{"formula": "amorphous In-Ga-Zn oxide (In:Ga:Zn = 1:1:4)", "case": "O atom (bonded to 1 In and 3 Zn at 1.94 to 2.21 Å), defect-free, quenched sample 3", "xc": "HSE06 on r2SCAN geometries", "remark": "such values missed their lab check; a learned potential made the glass; the sign means little, as η is near 1", "C_Q(¹⁷O) [MHz]": -2.78}
{"formula": "non-crystalline InGaZnO₄ formed by cooling at 3 kelvin per picosecond", "case": "24 Zn atoms, defect-free, quenched sample 8", "xc": "r2SCAN meta-GGA", "remark": "such values missed their lab check; a learned potential made the glass", "⁶⁷Zn C_Q magnitude averaged over all sites [MHz]": 21.1, "mean zinc-67 quadrupolar coupling magnitude C_Q for the 16 atoms with 4 oxygen nearest neighbours [MHz]": 22.5, "mean zinc-67 quadrupolar coupling magnitude C_Q for the 7 atoms with 5 oxygen nearest neighbours [MHz]": 19.3}
{"formula": "koutekite (Cu₅As₂)", "case": "r2SCAN structure, axes c < a < b", "xc": "HSE06 hybrid DFT", "(ρ₀λ)_a, constant mean free path [×10⁻¹⁶ Ω m²]": 14.2, "ρλ along the b axis at constant λ [×10⁻¹⁶ Ω m²]": 16.2, "ρ₀λ product along c (constant mean free path approximation) [×10⁻¹⁶ Ω m²]": 14.6, "ρλ product (constant mean free path, from the direction-averaged conductivity) [×10⁻¹⁶ Ω m²]": 15.0}
{"formula": "Cu-site Au in amorphous Cu₅₀Ta₅₀", "case": "mean over sites", "xc": "RPBE on r2SCAN geometries", "remark": "the same calculation in r2SCAN missed its lab check; a learned potential made the glass; only 2 sites gave a value; sites were chosen for an easy hop of the host's atom", "ΔEa vs Cu self-diffusion, vacancy hop (barrier difference − binding) [eV]": -0.27}
{"formula": "gaseous AsOI", "case": "name: iodooxoarsenic", "xc": "binary-encounter-Bethe (BEB) theory on Hartree-Fock orbitals with an ωB97M-V threshold", "remark": "not checked against measurements", "total electron-impact ionization cross section at 10 eV [Å²]": 0.0137, "total electron-impact ionization cross section at 12 eV [Å²]": 0.779, "total electron-impact ionization cross section at 15 eV [Å²]": 2.24, "total electron-impact ionization cross section at 20 eV [Å²]": 4.57, "total electron-impact ionization cross section at 30 eV [Å²]": 7.43, "total electron-impact ionization cross section at 50 eV [Å²]": 9.39}
{"formula": "wurtzite ZnO", "sg": "P63mc", "case": "interstitial N, net spin 1 μB at charge +2 and 2 μB at charge +1, in a metastable form at charge +2", "xc": "HSE06 + one-dimensional multiphonon theory", "remark": "one charge is never the lowest (negative U); other routes probably dominate; such values missed their lab check badly, and real capture can be far faster", "direct multiphonon electron capture cross-section at 300 K, charge state +2 [cm²]": 3.2e-18, "direct multiphonon electron capture cross-section at 150 K, charge state +2 [cm²]": 4.8e-19, "direct multiphonon electron capture cross-section at 450 K, charge state +2 [cm²]": 1.1e-17, "direct multiphonon rate coefficient for electron capture at T = 300 K into the defect with initial charge q = +2 [cm³/s]": 7.6e-11, "apparent activation energy for thermally activated electron capture, from σn(T) near 300 K, capture at charge +2 [eV]": 0.08}
{"formula": "otherwise H-passivated Si(110) surface", "case": "reaction Br* + H* → HBr(g) (recombinative desorption) at two bonded surface atoms (Ge-Br and Ge-H), 1.25 nm² cell", "xc": "r2SCAN+rVV10", "remark": "this method missed its lab check on barriers", "Ea [eV]": 2.05, "reverse barrier height with respect to the products in their adsorbed state [eV]": 0.03, "maximum uphill energy along the full pathway through desorption, from any state to any later one [eV]": 2.37}
{"formula": "amorphous oxide of In and Zn in the atomic ratio 5:1", "case": "O atom (bonded to 4 In; 3.26 Å from the defect) at interstitial H (charge -1; as a hydroxyl; nearest metals Zn at 2.4 Å, Zn at 2.5 Å, In at 2.7 Å, In at 2.7 Å and In at 3.5 Å)", "xc": "r2SCAN meta-GGA", "remark": "not checked against measurements; a learned potential made the glass; it may ionize in a larger cell; metals trap two of the electrons, and in HSE06 such forms are almost never as stable as charge +1; includes a lasting rearrangement of the glass; without the cell's charged background, about 0.2 eV higher per unit of positive charge; with the core hole its sign may differ", "initial-state ΔBE(O 1s) vs. the O mean in the defect-free film [eV]": 0.14, "O 1s binding energy shift in the initial-state approximation, relative to the same atom without the defect [eV]": -0.23}
{"formula": "reaction CH₃C(CH)CH₂* + O* → CH₃C(CH)CH* + OH* on the Mo(110) surface", "xc": "RPBE//rev-vdW-DF2", "remark": "not checked against measurements", "reaction energy with each species adsorbed separately [eV]": 0.70}
{"formula": "amorphous oxide of Ga and Zn in the atomic ratio 1:5", "case": "O atom (bonded to 4 Zn; 3.02 Å from the defect) at interstitial H (charge -1; as a hydroxyl; nearest metals Zn at 2.4 Å, Zn at 2.4 Å, Zn at 2.6 Å, Zn at 2.6 Å and Zn at 2.7 Å)", "xc": "r2SCAN meta-GGA", "remark": "such values missed their lab check; a learned potential made the glass; metals trap two of the electrons, and in HSE06 such forms are almost never as stable as charge +1; includes a lasting rearrangement of the glass; the sign means little, as η is near 1", "C_Q(¹⁷O) [MHz]": -1.03, "quadrupolar asymmetry parameter ηQ": 0.98}
{"formula": "P replacing Ti at the (011) twin boundary of C54-type TiSi₂", "case": "0.88 solute atoms per nm², with a the shortest axis and c the longest", "xc": "GGA-PBEsol", "remark": "not checked against measurements", "most-stable-site segregation energy, bulk TiSi₂ same-site reference, negative when bound [eV]": -0.87}
{"formula": "reaction OH* → H* + O* on Si-terminated tetragonal MoSi2(112) precovered with 7.3 O per nm²", "case": "1.24 nm² cell", "xc": "harmonic transition-state theory on rev-vdW-DF2", "remark": "this method missed its lab check on clean surfaces' barriers; the surface itself rearranges; the layer rearranges into a lower form than its reference; the layer has a lower arrangement that the search missed; counts from the reactant's rearranged layer; may include a further rebuilding of the surface", "log10 of the rate constant of the forward reaction in s⁻¹ at 200 °C": 10.0, "log10 of the rate constant of the forward reaction in s⁻¹ at 300 °C": 10.5, "log10 of the rate constant of the forward reaction in s⁻¹ at 400 °C": 10.9, "log10 of the reverse rate coefficient in s⁻¹ per surface site at 300 °C, for unit coverages of the reacting species": -0.2}